Simulation summary

W-Fe-Ni compound WFe2Ni (P4/mmm, No. 123), at p = 2.5 GPa by PBEsol+SOC → density of electronic states g(E) within roughly 0.2 eV on either side of the Fermi level 0.716 states/eV per atom, max. atomic spin moment ms 1.121 Bohr magnetons, magnitude of the largest atomic orbital magnetic moment 0.041 Bohr magnetons